In$_3$Pd$_2$ (P$\bar{3}$m1), Fe atom occupying a Pd lattice site, 1 in 12
functional: BEEF-vdW
remark: doubtful: it includes the strain energy of another functional's geometry
substitution energy: 1.66 eV

Hf$_2$O (Pnnm), N atom occupying an O lattice site, 1 in 8
functional: GGA-PBEsol
substitution energy: 1.41 eV